DFT results

| formula | case | method | remark | result |
|---|---|---|---|---|
| low-density a-InGaZnO4 model with ρ = 5.24 g·cm⁻³ | O vacancy holding one H (charge 0; as H on metal; the missing O was bonded to 1 In and 2 Zn; nearest metals Zn at 1.6 Å, Zn at 2.0 Å, In at 2.1 Å, Zn at 3.8 Å and In at 4.0 Å) | LAK on r²SCAN geometries | not checked against measurements; a learned potential made the glass; it may ionize in a larger cell; this form is never the stable one in HSE06 | standard deviation σ of the entire In, Ga and H hyperfine pattern in ESR 703.5 mT; residual In, Ga and H hyperfine-induced ESR width without the dominant nucleus (SD of the full spectrum about its centre) 28.1 mT; effective fraction of the ~170-atom cell over which the spin is delocalised (participation ratio) 0.031 |
| amorphous Ga-Zn-O with Ga:Zn = 5:1 | O vacancy with one H 2.5 Å away (charge 0; as H on metal; the missing O was bonded to 2 Ga and 1 Zn; the metals nearest to the vacant site are Ga at 1.7 Å, Ga at 1.8 Å, Zn at 2.4 Å, Ga at 2.9 Å and Ga at 3.1 Å) | DFT (r2SCAN) | not checked against measurements; a learned potential made the glass; this form is never the stable one in HSE06 | standard deviation σ of the entire In, Ga and H hyperfine pattern in ESR 49.9 mT; residual In, Ga and H hyperfine-induced ESR width without the dominant nucleus (SD of the full spectrum about its centre) 21.1 mT; effective fraction of the ~170-atom cell over which the spin is delocalised (participation ratio) 0.044 |
| Ga2O3 in the amorphous phase | O vacancy holding one H (charge 0; as H on metal; the missing O was bonded to 4 Ga; nearest metals Ga at 1.7 Å, Ga at 2.2 Å, Ga at 2.2 Å, Ga at 2.3 Å and Ga at 3.4 Å) | HSE06 on r²SCAN geometries | not checked against measurements; a learned potential made the glass; this form is never the stable one in HSE06 | standard deviation σ of the entire In, Ga and H hyperfine pattern in ESR 200.6 mT; residual In, Ga and H hyperfine-induced ESR width without the dominant nucleus (SD of the full spectrum about its centre) 9.0 mT; effective fraction of the ~180-atom cell over which the spin is delocalised (participation ratio) 0.019 |